Computed values

Within r2SCAN+rVV10 with HSE06 band edges, substitutional phosphorus on the molybdenum site in 2H-molybdenum ditelluride (space group P6₃/mmc) (remark: this method missed its lab check) is found to have a transition level ε(+1/0) measured from the VBM of 0.29 eV, a transition level ε(+1/0) measured down from the CBM of 0.90 eV, a transition level ε(0/-1) measured from the VBM of 0.67 eV and a transition level ε(0/-1) measured down from the CBM of 0.52 eV. Substitutional tantalum on the zirconium site in HZO (space group Cmmm) was studied in HSE06 (remark: spin-orbit coupling matters here, and is left out; less sure for a partly filled d or f shell; the host's gap may be too narrow; this method missed its lab check), where its transition level ε(+1/0) measured from the VBM equals 4.51 eV and its transition level ε(+1/0) measured down from the CBM equals 0.80 eV. Within DD-r2SCAN, Ni on Ga's site in zinc-blende GaAs (space group F-43m) (net spin 3 μB at charge 0 and 2 μB at charge -1) is found to have a transition level ε(0/-1) measured from the VBM of 0.25 eV and a transition level ε(0/-1) measured down from the CBM of 1.10 eV. Experiment gives GaAs (F-43m) a defect level above the valence band of 0.21 eV (for Ni, acceptor, deep) and a defect level above the valence band of 0.21 eV (for Ni, acceptor). Interstitial Au in monoclinic HfO2 (space group P21/c) was studied in DD-RSH-CAM (remark: a lower state may be missing; spin-orbit coupling matters here, and is left out; the carriers may be the host's own; less sure for a partly filled d or f shell; this method missed its lab check), where its transition level ε(+1/-1) measured from the VBM equals 4.64 eV and its transition level ε(+1/-1) measured down from the CBM equals 2.15 eV. An interstitial arsenic atom in boron carbide (space group Cm) was studied in HSE06 (remark: a lower state may be missing; the host's gap may be too narrow; this method missed its lab check), where its transition level ε(-1/-3) measured from the VBM equals 3.42 eV and its transition level ε(-1/-3) measured down from the CBM equals 0.37 eV. Substitutional vanadium on the silicon site in β-silicon nitride (space group P6₃/m) (spin magnetic moments of 1 and 2 μB in charge states 0 and -1, respectively) was studied in HSE06, where its transition level ε(0/-1) measured from the VBM equals 2.70 eV and its transition level ε(0/-1) measured down from the CBM equals 3.07 eV. Au on Si's site in 4H-SiC (space group P63mc) (on the 2b site with 4 C neighbours at a mean 1.89 Å) was studied in HSE06 (remark: spin-orbit coupling matters here, and is left out; less sure for a partly filled d or f shell; the host's gap may be too narrow), where its transition level ε(-2/-3) measured from the VBM equals 2.62 eV and its transition level ε(-2/-3) measured down from the CBM equals 0.52 eV. Substitutional boron on the silicon site in α-quartz silicon dioxide (space group P3₂21) was studied in HSE06 (remark: a lower state may be missing; the host's gap may be too narrow; not checked against measurements), where its transition level ε(0/-1) measured from the VBM equals 1.81 eV and its transition level ε(0/-1) measured down from the CBM equals 6.01 eV. A defect pair of aluminum at a substitutional site and an interstitial oxygen atom in diamond cubic silicon (space group Fd3̄m) (most stable geometry for each charge state) was studied in HSE06, where its transition level ε(+1/-1) measured from the VBM equals 0.26 eV, its linear pressure coefficient of ε(+1/-1) − E_VBM equals 24 meV/GPa and its pressure coefficient of the energy separation from the (+1/-1) level up to the CBM equals -42 meV/GPa. Within HSE06, substitutional rhodium on the tungsten site in tungstenite (tungsten disulphide) (space group P6₃/mmc) (remark: less sure for a partly filled d or f shell) is found to have a transition level ε(0/-1) measured from the VBM of 0.71 eV and a transition level ε(0/-1) measured down from the CBM of 0.88 eV. Within HSE06, Se on S's site in free-standing monolayer GaS (remark: the defect holds the carrier little better than the perfect sheet does; such values missed their lab check) is found to have a transition level ε(+1/0) measured from the VBM of -0.28 eV, a transition level ε(+1/0) measured down from the CBM of 3.52 eV, a vacuum-aligned ε(+1/0) of -7.06 eV, a transition level ε(0/-2) measured from the VBM of 3.89 eV, a transition level ε(0/-2) measured down from the CBM of -0.65 eV and a vacuum-aligned ε(0/-2) of -2.89 eV. A vacancy of As next to a vacancy of B in cubic BAs (space group F-43m) (in its lowest form at each charge) was studied in DD-r2SCAN (remark: not checked against measurements), where its transition level ε(+1/0) measured from the VBM equals 0.10 eV, its linear pressure coefficient of ε(+1/0) − E_VBM equals -31 meV/GPa and its pressure coefficient of the energy separation from the (+1/0) level up to the CBM equals 25 meV/GPa.